Calculated properties

Task: estimate the r2SCAN result for C-doped AlP (F-43m, 6.25% of Al sites substituted, 1.5×10²¹ cm⁻³) (periodic charge-neutral doping, pristine r2SCAN lattice constants, SOC not included) (remark: not checked against measurements).
Answer: share of the conduction band edge on C 4.8 % and spin splitting of the conduction band edge (minority minus majority) 0.045 eV

Q: What does r2SCAN give for C-doped AlAs (F-43m, 6.25% of Al sites substituted, 1.4×10²¹ cm⁻³) (periodic charge-neutral doping, pristine r2SCAN lattice constants, SOC not included) (remark: not checked against measurements)?
A: The share of the conduction band edge on C is 7.4 % and the spin splitting of the conduction band edge (minority minus majority) is 0.041 eV.